First-principles data

rVV10 run on SnZnTe2 (P3m1) finished: enthalpy of formation = -0.24 eV/atom